DFT results

cubic LiOsSn2O6 (Fm-3m) | MACE-MPA-0 (machine-learned potential) | lowest Γ-point phonon frequency excluding acoustic modes (imaginary reported as negative) -205.1 cm^-1
Ba2TiNbO6 (P4/mmm) | GGA-PBEsol | D(E) averaged from about 0.2 eV below to about 0.2 eV above EF 0.205 states/eV per atom | arithmetic mean of the Voigt and Reuss shear moduli 110.5 GPa | modulus of elasticity (Hill average) 275.3 GPa | elastic modulus C11 340.1 GPa | elastic modulus C12 102.8 GPa | elastic modulus C13 101.7 GPa
LiSrGaP2 (I-4m2), -2% uniaxial strain along [110] | GGA-PBEsol | lowest Γ-point phonon frequency excluding acoustic modes (imaginary reported as negative) 74.04 cm^-1
orthorhombic Al4TeSeP2 (Fmm2) | SevenNet-l3i5 (machine-learned potential) | E_f -0.22 eV/atom